Calculated properties

* BaSb2As (space group C2/m): r2SCAN+rVV10 modulus of rigidity (G) 20.5 GPa, elastic modulus 51.4 GPa, Poisson's ratio 0.26, ρ 5.80 g cm⁻³, bulk modulus −V(∂P/∂V) 34.9 GPa, universal elastic anisotropy index 0.37
* C6H6NO6P (space group P2_1): r2SCAN+rVV10 modulus of rigidity (G) 7.2 GPa, elastic modulus 19.0 GPa, Poisson's ratio 0.31, ρ 1.87 g cm⁻³, bulk modulus −V(∂P/∂V) 16.5 GPa, universal elastic anisotropy index 0.87
* ScFe2In (space group Pmma): r2SCAN modulus of rigidity (G) 56.4 GPa, elastic modulus 141 GPa, Poisson's ratio 0.25, ρ 6.58 g cm⁻³, bulk modulus −V(∂P/∂V) 94.8 GPa, universal elastic anisotropy index 0.37
* Sr2TaN3 (space group Cmc21): r2SCAN modulus of rigidity (G) 33.0 GPa, elastic modulus 88.3 GPa, Poisson's ratio 0.34, ρ 5.86 g cm⁻³, bulk modulus −V(∂P/∂V) 88.3 GPa, universal elastic anisotropy index 0.91